{"formula": "spinel VMg₂O₄", "xc": "HSE06 hybrid DFT", "largest spin moment on one atom [μB]": 1.080}